Simulation summary

Q: What does CCSD(T)//PBE0-D3(BJ) give for the gas-phase reaction GaH3(NH2Me) → GaH3 + MeNH2?
A: The BDE at 298 K is 100.3 kJ/mol.

Task: estimate the ωB97M(2)//PBE0-D3(BJ) result for the gas-phase reaction InBr3(PMe3) → InBr3 + PMe3 (remark: this method missed its lab check).
Answer: BDE at 298 K 137.2 kJ/mol

Q: What does ωB97M(2)//PBE0-D3(BJ) give for the gas-phase reaction GaMe3(AsH3) → GaMe3 + AsH3 (remark: this method missed its lab check)?
A: The BDE at 298 K is 22.7 kJ/mol.

Task: estimate the r2SCAN-D4//PBE0-D3(BJ) result for the gas-phase reaction Cu(hfac)(py) → Cu(hfac) + pyridine (hfac: hexafluoroacetylacetonato, py: pyridine) (remark: this method missed its lab check).
Answer: BDE at 298 K 172.1 kJ/mol

Task: estimate the r2SCAN-D4//PBE0-D3(BJ) result for the gas-phase reaction LaCp2Cl → LaCp2 + Cl (remark: not checked against measurements).
Answer: BDE at 298 K 518.2 kJ/mol

Q: What does CCSD(T)//PBE0-D3(BJ) give for the gas-phase reaction FeCpEt(CO)2 → FeEt(CO)2 + Cp (remark: not checked against measurements; a large T1 diagnostic)?
A: The BDE at 298 K is 370.5 kJ/mol.

Q: What does r2SCAN-D4//PBE0-D3(BJ) give for the gas-phase reaction Pb(NMe2)4 → Pb(NMe2)3 + NMe2 (remark: not checked against measurements)?
A: The BDE at 298 K is 40.2 kJ/mol.

Q: What does CCSD(T)//PBE0-D3(BJ) give for the gas-phase reaction AsCl → As + Cl?
A: The BDE at 298 K is 287.4 kJ/mol.

Q: What does CCSD(T)//PBE0-D3(BJ) give for the gas-phase reaction Mo(CO)5(N2) → Mo(CO)5 + N2?
A: The BDE at 298 K is 81.1 kJ/mol.

Task: estimate the ωB97M(2)//PBE0-D3(BJ) result for the gas-phase reaction MoCl4(NH2) → MoCl3(NH2) + Cl.
Answer: BDE at 298 K 249.9 kJ/mol

Task: estimate the ωB97M-V//PBE0-D3(BJ) result for the gas-phase reaction WO(OMe)4 → WO(OMe)3 + OMe (remark: not checked against measurements).
Answer: BDE at 298 K 354.0 kJ/mol, free energy change ΔG for the reaction at 298 K, 1 bar 297 kJ/mol, free energy change ΔG for the reaction at 500 K, 1 bar 259 kJ/mol and free energy change ΔG for the reaction at 700 K, 1 bar 222 kJ/mol

Task: estimate the r2SCAN-D4//PBE0-D3(BJ) result for the gas-phase reaction Y(acnac)3 → Y(acnac)2 + acnac (acnac: 4-methylamino-3-penten-2-onato) (remark: not checked against measurements; the functionals disagree widely).
Answer: BDE at 298 K 441.2 kJ/mol

Q: What does ωB97M-V//PBE0-D3(BJ) give for the gas-phase reaction Ag(NH2) → Ag + NH2 (remark: not checked against measurements)?
A: The BDE at 298 K is 188.2 kJ/mol, the free energy change ΔG for the reaction at 298 K, 1 bar is 156 kJ/mol, the free energy change ΔG for the reaction at 500 K, 1 bar is 134 kJ/mol and the free energy change ΔG for the reaction at 700 K, 1 bar is 111 kJ/mol.

Task: estimate the ωB97M-V//PBE0-D3(BJ) result for the gas-phase reaction CHI3 → CI3 + H.
Answer: BDE at 298 K 384.1 kJ/mol, free energy change ΔG for the reaction at 298 K, 1 bar 349 kJ/mol, free energy change ΔG for the reaction at 500 K, 1 bar 324 kJ/mol and free energy change ΔG for the reaction at 700 K, 1 bar 298 kJ/mol

Q: What does PBE0-D3(BJ) give for the gas-phase reaction RhCp(CO)2 → Rh(CO)2 + Cp (remark: not checked against measurements)?
A: The BDE at 298 K is 363.7 kJ/mol and the ΔS(298 K, 1 bar) for the reaction is 205 J/(mol K).

Task: estimate the ωB97M(2)//PBE0-D3(BJ) result for the gas-phase reaction Cu(nacnac) → Cu + nacnac (nacnac: N,N'-dimethyl-2,4-pentanediiminato) (remark: not checked against measurements).
Answer: BDE at 298 K 381.3 kJ/mol